Computed values

## Eu5Pd2 (001) surface (C2/c, no. 15), film thickness 3.8 Å
DFT-PBEsol results
remark: doubtful
density of states within about 0.2 eV of the Fermi level: 2.844 states/eV per atom